First-principles data

formula, symmetry, system, theory, remark, N 1s core-level shift relative to the perfect crystal [eV]
wurtzite AlN, P63mc, "Ge on Al's site next to Si on Al's site, charge -2, atom: N with 1 Si at 1.65 Å and 2 Al at 1.82 to 1.83 Å, 1.7 Å from the defect", HSE06 ΔSCF on r2SCAN geometries, such values missed their lab check, -1.97